Calculated properties

We ran DFT (LDA) on AuMnSb in I-4m2 (on the lattice of CuMnSb) and found that its magnetization M is 0.00 μ_B/atom.
When bcc Fe is calculated with DFT (r2SCAN), the magnetization M is 2.63 μ_B/atom. As measured, it has a saturation moment per atom of 2.22 μB (ground state).
When FeLi₂O₃ in C2/m, monoclinic is calculated with hybrid DFT (HSE06), the magnetization M is 0.33 μ_B/atom.
We ran SCAN on Ti2YScO6 in P3m1 and found that its magnetization M is 0.20 μ_B/atom.
When CsZnCoF6 in Imma is calculated with DFT (r2SCAN), the magnetization M is 0.00 μ_B/atom.
When MnSr₂S₄ in I4/mmm, tetragonal ((001) in-plane biaxial strain of +3.6%) is calculated with WC, the magnetization M is 0.49 μ_B/atom.
When ScTiO₃ in R3c, rhombohedral (in the unit cell of TiInO₃) is calculated with DFT (PBE), the magnetization M is 0.20 μ_B/atom.
When Ni₃Pt₃CoMn in P4̄m2, tetragonal is calculated with PW91, the magnetization M is 1.09 μ_B/atom.